| Compound | Symmetry | Theory | Inverse range of the screening [Å⁻¹] |
|---|---|---|---|
| Mg2ZnI6 | P-31m | a fit to the RPA's screening (on r2SCAN's bands) | 1.18 |